DFT results

GePdY (031) surface (Imm2) by RPBE => non-dissociative O$_2$ adsorption energy with the RPBE functional -3.44 eV